A (001) slab of LaMgSi in Pnma, No. 62 was studied in r2SCAN, where its work function φ equals 2.36 eV.
Within r²SCAN+rVV10, a (121) slab of LaAu2 in Imma, No. 74 is found to have a work function φ of 3.33 eV.
Within r2SCAN, a (0001) slab of CsAc2Te3 in P-3m1, No. 164 is found to have a work function φ of 1.11 eV.
A (011) slab of gamma2′-AuCd was studied in PBE, where its work function φ equals 4.40 eV.
A (110) slab of YSc4CO4 in I4/m, No. 87 was studied in r2SCAN, where its work function φ equals 2.55 eV.
Within r2SCAN, a (001) slab of tetragonal CoSe in P4/nmm, No. 129 is found to have a work function φ of 4.77 eV.
Within r²SCAN+rVV10, a (111) slab of La2RhIr in Fm-3m, No. 225 (differently terminated) is found to have a work function φ of 2.78 eV.
A (103) slab of BaAg2Sn2 in I4/mmm, No. 139 was studied in PBE, where its work function φ equals 3.60 eV.